Simulation summary

compound & symmetry & case & theory & remark & result \\
\hline
Cu2ZnSnO4 & P-3m1 & - & DFT-LDA & - & lattice parameter along the a axis 3.209 Å; lattice parameter c 11.33 Å; D_calc 6.166 g/cm^3; mean nearest-neighbour distance 1.866 Å; d_min(Sn–first shell) 2.157 Å; longest Sn–X distance (X = first-shell neighbor) 2.157 Å \\
ScAuH2F2 & R3m & - & vdW-DF-cx & - & mean atomic volume 13.0 Å^3/atom \\
Pt2Ge & P63/mmc & - & WC+SOC & - & DOS within ~0.2 eV of EF 0.530 states/eV per atom \\
YZnGaO4 & R3m & +1.6% biaxial strain in the (10-10) plane, other dimensions held & DFT (PBE) & - & energy difference ΔE with respect to the unstrained lattice 6.795 meV atom⁻¹; average in-plane stress (tensile positive) 5.040 GPa \\
Sn2C3Si3 & R3m & - & SCAN & - & DOS within ~0.2 eV of EF 0.202 states/eV per atom \\
tetragonal perovskite PbTiO3 & - & +3% uniaxial strain along [110] & GLLB-SC & doubtful & conduction-band effective mass 1.15 m_e \\
Li2TiSiO5 & P4/nmm & +1.5% biaxial strain in the (001) plane & DFT (PBE) & - & mean atomic volume 10.6 Å^3/atom \\
θ-Ni2Si & - & - & DFT-LDA & - & DOS within ~0.2 eV of EF 0.548 states/eV per atom \\